Calculated properties

Zn4SeS3 (No. 215), Nb_Zn, ordered alloy | DD-RSH-CAM (remark: less sure for a partly filled d or f shell; a charge may not be stable) | acceptor ionization energy (0/-1): 3.61 eV | (0/-1) charge transition level below the CBM: 0.09 eV
InGaZnO4 (amorphous, surface OH: 6.9 nm⁻²), band of the O-H stretch of weakly hydrogen-bonded OH bonded to Ga and In (one mode per cell) at the reacting site after the step O-H* + SiH3(NiPr2) → O-SiH3* + HNiPr2, 1.2 nm² per periodic cell | r²SCAN+rVV10 (remark: not checked against measurements; one small patch, and a learned potential made the glass; the product may have lower forms) | integrated IR absorption intensity per cell, polarised along the surface normal: 43 km/mol
nickel disilicide (No. 225), F_i, most stable position, F coordination: 8 Si + 6 Ni, F precursor: HF, by-product: H2 | PBEsol on rescaled r²SCAN geometries (remark: not checked against measurements) | solution energy E_sol excluding zero-point energy: 2.26 eV | heat of solution with the ZPE correction calculated in r2SCAN: 2.18 eV
F-43m ZnSe containing 6.9×10²⁰ cm⁻³ of P_Se defects (3.12% of Se sites), periodically repeated neutral dopants, lattice constants fixed at the undoped r2SCAN values, no SOC | LAK on r²SCAN geometries (remark: not checked against measurements) | doped-to-undoped band velocity ratio at the Fermi surface, corrected for supercell band folding: 0.97 | spectral weight retained by the unfolded band at E_F: 77 % | fraction of the band's weight on phosphorus at the Fermi surface: 12 % | projected weight of the undoped band on the atom to be replaced, at the Fermi surface: 2.4 %
β-Si3N4(0001) surface terminated with 6.0 NH2 and 6.0 NH per nm², band of the antisymmetric Si-N stretch of NH bonded to two Si (mixed with the bend of NH bonded to two Si; 9 modes per cell), 1.5 nm² per periodic cell | PBEsol (remark: such values missed their lab check in r2SCAN+rVV10) | mean harmonic wavenumber weighted by IR intensity: 938 cm-1
amorphous InGaZnO_x (In/Ga/Zn molar ratio 2/3/1), O atom (bonded to 1 In, 1 Ga and 2 Zn; 2.53 Å from the defect) at interstitial H (charge -1; as H on metal; nearest metals In at 1.8 Å, Zn at 1.9 Å, Ga at 2.3 Å, In at 2.6 Å and In at 3.5 Å) | HSE06 on r²SCAN geometries (remark: such values missed their lab check; a learned potential made the glass; usually not the lowest form at this charge; includes a lasting rearrangement of the glass) | nuclear quadrupole coupling constant C_Q of ¹⁷O: -3.15 MHz
clean GaAs(001)-(2×4)β2, reaction Sb(CH3)3(g) → Sb(CH3)2* + CH3* (dissociative adsorption; Sb(CH3)2 goes to the As atom and CH3 to the Ga atom) at a threefold atom at the trench's edge and the dimer atom that it bears (bare Ga and bare As), in-plane supercell area 2.55 nm² | RPBE//r²SCAN+rVV10 (remark: r2SCAN+rVV10 missed its lab check on barriers; a higher saddle may lie on the way; a lower path may exist) | activation barrier relative to the adsorbed state: 1.75 eV | ΔE_TS with reactants at infinite separation as reference: 1.54 eV | ΔE‡_rev: 1.84 eV
hexagonal boron nitride, B_N-Al_B pair, at the measured lattice, charge -2, atom: N with 2 B at 1.41 Å and 1 Al at 1.77 Å, 1.8 Å from the defect | PBEsol ΔSCF on r²SCAN geometries (remark: such values missed their lab check) | N 1s binding energy shift with respect to the pristine bulk: -2.72 eV
elemental ruthenium (No. 194), substitutional Al-S pair (both on Ru sites), 96-site cell, d_pair = 3.02 Å, site-to-site distance 2.65 Å, 2 host neighbors in common | r2SCAN (remark: this method missed its lab check on indium's pairs in Cu and Ag; the interaction reaches far, so further shells and periodic images may matter) | binding energy E_b (positive values indicate an attractive interaction): 0.297 eV
wurtzite GaN (P63mc), As on N's site next to Cd on Ga's site, charge +1, atom: Ga with 3 N at 1.91 to 1.95 Å and 1 As at 2.30 Å, 2.3 Å from the defect | r²SCAN ΔSCF (remark: such values missed their lab check, which had only other elements; less sure, as charge may have moved towards the hole) | Ga 2p binding energy shift with respect to the pristine bulk: 0.44 eV | final-state term of the Ga 2p CLS (referenced to the defect-free bulk): -0.32 eV
interstitial In in amorphous WSi2, optimized from starting points in the largest free-volume pockets, avg. over sites | r2SCAN (remark: this method missed its lab check; a learned potential made the glass; single hops understate the barrier to diffusion) | migration barrier of the lowest-energy single hop, relative to its starting site: 1.17 eV | solution energy at the easiest hop's saddle against bulk In: 2.42 eV
surface reaction PF2O_ads → PF2_ads + O_ads on single-crystal Rh(100) | optB88-vdW//rev-vdW-DF2 (remark: not checked against measurements) | energy change of the surface reaction, each species adsorbed on its own: 0.42 eV
free-standing (101) slab of tetragonal (P42/nmc) ZrO2 with 6 cation layers, planes indexed in a 3.6 Å × 3.6 Å × 5.2 Å cell, no surface passivation, 1 substitutional Mg (Zr site, 2nd cation layer) and 1 vacant O site per 45 Å² cell | one-shot HSE06 on r²SCAN+rVV10 orbitals and geometries (remark: the same calculation in r2SCAN+rVV10 missed its lab check; the doped film is only metastable with the dopants in the middle; includes a rearrangement of a face with the dopants in the middle) | segregation energy relative to the film centre, negative if favourable: -1.027 eV per Mg
amorphous InGaZnO_x (In/Ga/Zn molar ratio 3/2/1), O atom (bonded to 3 In; to 4 In without the defect; 3.88 Å from the defect) at interstitial H (charge -1; as a hydroxyl; nearest metals In at 2.6 Å, Ga at 2.6 Å, In at 2.6 Å, In at 2.6 Å and Ga at 2.9 Å) | HSE06 on r²SCAN geometries (remark: such values missed their lab check; a learned potential made the glass; it may ionize in a larger cell; metals trap two of the electrons, and in HSE06 such forms are almost never as stable as charge +1) | nuclear quadrupole coupling constant C_Q of ¹⁷O: 4.08 MHz
monoclinic hafnium(IV) oxide, Ir_Hf, charge +2, spin 3/2, about C1 symmetry, nucleus: Hf with 7 O at 2.02 to 2.40 Å, 3.39 Å from the atom with the most spin | HSE06 (remark: the ground state is unsure) | net unpaired spin inside the atomic Voronoi polyhedron: 0.003 electrons | local p-channel spin population (PAW-sphere projection): 0.001 electrons | d-projected spin magnetization within the atom's PAW sphere: 0.001 electrons
otherwise clean Ge(001)-2×1, strained by −1.5% in its plane, reaction SiH2Cl* → SiHCl* + H* (decomposition of an adsorbed fragment; the group's H moves to a surface Ge atom that is three or more bonds from its site, and its Si atom bonds to a surface Ge atom that is two bonds from its site) at the two atoms of one dimer (Ge-SiH2Cl and Ge-Cl), 2.48 nm² cell | r²SCAN+rVV10 (remark: a state with two lone dangling bonds may have a lower, spin-polarized form; other bonds change too; the reference surface relaxed to a lower form; the surface rearranged as it relaxed) | ZPE(final state) − ZPE(initial state): -0.01 eV
zinc-blende indium monophosphide, Sn_In-Be_In pair, charge 0, Cs symmetry, local vibrational mode: the 2nd highest of 6 | r2SCAN | kinetic energy distribution (KED) fraction for the Be atom in the defect: 0.82 | squared amplitude of the normalized mass-weighted eigenvector on a P atom 2.28 Å from the defect Be: 0.07 | mode KE fraction on one P at 2.26 Å from defect Be (higher of 2 values): 0.04 | fraction of the mode's kinetic energy on a P atom 2.26 Å from the defect's Be atom (smaller fraction of 2 such atoms): 0.04 | angular deviation from ⟨100⟩ of the motion of the beryllium atom in the defect: 22 deg
OsSi (Pm-3m), free-standing 1.78 nm thick (111) film, 21 atomic layers, both faces Si-terminated, 300 K, current along [10-1], by projection on atomic spheres | r2SCAN | layer-resolved ballistic conductance fraction (layer 7 from the top, Si plane): 2.2 % | layer-resolved ballistic conductance fraction (layer 8 from the top, Os plane): 6.2 % | layer-resolved ballistic conductance fraction (layer 9 from the top, Si plane): 2.0 % | layer-resolved ballistic conductance fraction (layer 10 from the top, Os plane): 6.5 % | layer-resolved ballistic conductance fraction (layer 11 from the top, Si plane): 1.9 %
MgCl2(10-14), top Mg atom (originally bonded to 5 Cl) carrying 1 CNCH3, 1.56 nm² cell | r²SCAN+rVV10 | Mg Bader charge: 1.74 e | total Bader charge of the ligands: 0.01 e | Δz of the Mg atom (positive outward): 0.36 angstrom | shortest surface bond of the Mg atom: 2.41 angstrom | number of bonds anchoring the magnesium atom to the surface that remain: 5
AlN(0001) with 0.75 F per top-layer Al atom, C atom (bonded to 3 H and N; C-N 1.49 Å) of intact adsorbed HNMe2, adsorbate coverage of 1.00 per nm² | HSE06 ΔSCF on r²SCAN+rVV10 geometries (remark: its lab check passed, but had no case like this; the slab has an unscreened polarization field; the slab's own field lowers the top's lines by roughly 0.55 eV against the substrate's; a bond of the surface opens) | C 1s core-level binding energy (CLBE, from the surface's pre-adsorption vacuum level, aligned to one measured peak): 291.77 eV
adsorbed Al monomer on compressively strained Pt(111) (3%, biaxial) | transition-state theory on r²SCAN+rVV10 (remark: not checked against measurements; probably depends on the cell's size; the prefactor is assumed, and may be tenfold off) | site-to-site jump frequency per path along the easiest direction at 25 °C: 3.7e+08 s⁻¹ | site-to-site jump frequency per path along the easiest direction at 100 °C: 3.3e+09 s⁻¹ | site-to-site jump frequency per path along the easiest direction at 250 °C: 4.3e+10 s⁻¹ | site-to-site jump frequency per path along the easiest direction at 400 °C: 1.9e+11 s⁻¹
hydrogenated amorphous silicon carbide (SiC:H) with 42% H (modelled as Si40C44H60), reaction Si-Si + H2S → Si-SH + H-Si of one molecule with one Si-Si bond, at one 2.31 Å bond picked as typical, with the attacked Si bonded to 1 H, 2 C and 1 Si, and the leaving Si to 2 C and 2 Si at angles of 103°, 113° and 114° to the bond | r²SCAN+rVV10 (remark: the glass is a bond-switching model) | theoretical supercell bandgap at the Γ point prior to insertion of the molecule: 2.84 eV | theoretical HOMO–LUMO gap of the reactant-complex cell at Γ: 2.82 eV | theoretical zone-center band gap of the transition-state supercell: 2.16 eV | theoretical Γ–Γ gap of the periodic cell in the product configuration: 2.84 eV
amorphous In-Ga-Zn oxide (In:Ga:Zn = 1:4:1), O atom (of those within 4 Å) whose 1s level changes most at an O vacancy holding two H (charge 0) | LAK on r²SCAN geometries (remark: such values missed their lab check; a learned potential made the glass; some sites include a lasting rearrangement of the glass) | mean magnitude of the ¹⁷O quadrupolar coupling constant C_Q over 8 sites: 3.25 MHz | minimum magnitude of the ¹⁷O quadrupolar coupling constant C_Q over 8 sites: 1.09 MHz | highest absolute value of C_Q(¹⁷O) across 8 sites: 5.93 MHz | 1σ scatter of absolute ¹⁷O C_Q values over 8 sites: 1.49 MHz
Mg in place of one Mo atom 1.2 Å below the Si-terminated hexagonal MoSi2(10-11) surface, Mg relaxes off the site | BEEF-vdW on rescaled rev-vdW-DF2 geometries (remark: the same calculation in rev-vdW-DF2 missed its lab check on pure metals) | substitution energy E_sub (Mg on the Mo site, elemental solid reference states): 1.35 eV | solute segregation energy (zero at the corresponding site 4.6 Å deep, negative where this site is more stable): -1.40 eV
alpha-Al2O3 (R-3c), La on Al's site next to interstitial O, charge +1, spin 1/2, about C1 symmetry, nucleus: La with 11 O at 2.12 to 3.04 Å, part of the defect, 2.56 Å from the atom with the most spin | r²SCAN on HSE06 geometries (remark: the isotropic part lacks core polarization) | A_iso(¹³⁹La): -19.9 MHz | anisotropic ¹³⁹La hyperfine coupling constant b (A∥ = a + 2b): -1.66 MHz
As vacancy with added F near the interface of Al2O3 on In0.5Ga0.5As(001) terminated by arsenic, d = 1.1 Å into In0.5Ga0.5As, interface 1: upper As-term. In0.5Ga0.5As(001)/Al2O3 | r2SCAN (remark: one site in one model; shallow levels aren't counted) | charge state with the lowest formation energy at every Fermi level in the In0.5Ga0.5As gap: 2 e
gaseous GaCl2(hfac), name: dichloro(hexafluoroacetylacetonato)gallium | ωB97X-D3(BJ) | Ga–Cl distance (center to ligand): 2.118 angstrom | Ga–O distance (center to ligand): 1.921 angstrom | Cl–Ga–Cl interatomic angle: 123 deg | θ_Cl-Ga-O: 109 deg | O–Ga–O interatomic angle: 94 deg
cubic SrTiO3 (Pm-3m) with Ce on 12.5% of the Ti sites (2.1×10²¹ cm⁻³), periodic array of neutral dopants, at the undoped r2SCAN lattice, no spin-orbit coupling | LAK on r²SCAN geometries (remark: not checked against measurements) | theoretical E_g (undoped host): 2.488 eV
interstitial C atom close to the interface between SiO2 and 4H-SiC(1-100), 0.6 Å into the amorphous SiO2 from interface 2, bonded to 1 O + 1 Si at charge +2, bonded to 3 Si at charge -2, Fermi level at the VBM of 4H-SiC, against graphite | HSE06 (remark: one site in one model; includes a wider rearrangement of the stack; its rebonding leaves an atom further out short of a bond; the defect moves or rebonds away from this site; not checked against measurements) | E_f (q = -2): 10.83 eV
thermal ALD of Ir on Ir(100) from Ir(C2H4)2(acac), then O3, doses: 10 Pa for 2 s then 100 Pa for 10 s, with 5 s purges, acac: acetylacetonate | a mean-field microkinetic model on rev-vdW-DF2 (worse than guessing on published processes) (remark: this model missed its lab check; the precursor already loosens a ligand as it lands; the model has no sink for the precursor's carbon, so any that stays limits growth; self-limited growth) | net growth per cycle (GPC) of Ir at 100 °C: 1.8 atoms/nm² | net growth per cycle (GPC) of Ir at 200 °C: 1.6 atoms/nm² | net growth per cycle (GPC) of Ir at 300 °C: 1.6 atoms/nm²
free-standing 1T-HfS2 monolayer with Sb at the Hf site | dielectric-dependent range-separated hybrid r²SCAN (remark: such values missed their lab check) | (+1/0) charge transition level above the VBM: 1.22 eV | donor ionization energy (+1/0): 1.83 eV | charge-state transition energy E(+1/0) on the absolute vacuum scale: -6.27 eV | acceptor ionization energy (0/-1): 1.45 eV | (0/-1) charge transition level below the CBM: 1.60 eV | charge-state transition energy E(0/-1) on the absolute vacuum scale: -6.04 eV
ruthenium monosilicide (No. 221), He at a vacancy trap on the Ru sublattice, He with 8 Si and 6 Ru neighbors | PBEsol on rescaled r²SCAN geometries (remark: not checked against measurements) | interstitial He–vacancy binding energy without zero-point correction (positive = attractive): 4.35 eV | He–vacancy binding energy (relative to interstitial He, positive for attraction, with r2SCAN ZPE correction): 4.37 eV